Computed values

PBEsol ΔSCF on HSE06 geometries run on m-HfO2(001) on a-SiO2, Hf atom (bonded to 4 O at 1.95 to 2.24 Å and 1 Hf at 3.16 Å; 1.7 Å from the defect's centre; 1.0 Å into the monoclinic HfO2 from the interface) at an O vacancy (charge -1; spin moment 1 μB; 0.8 Å into the monoclinic HfO2 from the interface) in a stack (remark: atoms' shifts narrowly missed their lab check; one small model of the interface; the frozen core made Hf's shifts 21% too large in test molecules) finished: Hf 4f binding-energy shift excluding final-state screening, referenced to the average inside monoclinic HfO2 without the defect = -0.82 eV
collision-limit rate theory on PBE0-D3(BJ)//ωB97X-D3(BJ) run on the gas-phase protolysis Zr(OH)2F2 + H2O → Zr(OH)3F + HF (remark: the same calculation in ωB97M-V missed its lab check on rates; no saddle was found, and the real rate may be far lower) finished: log10 of an upper bound on the high-pressure-limit rate coefficient in cm³ molecule⁻¹ s⁻¹ at 100 °C = -16.4, log10 of an upper bound on the high-pressure-limit rate coefficient in cm³ molecule⁻¹ s⁻¹ at 200 °C = -14.8, log10 of an upper bound on the high-pressure-limit rate coefficient in cm³ molecule⁻¹ s⁻¹ at 300 °C = -13.7, log10 of an upper bound on the high-pressure-limit rate coefficient in cm³ molecule⁻¹ s⁻¹ at 400 °C = -13.0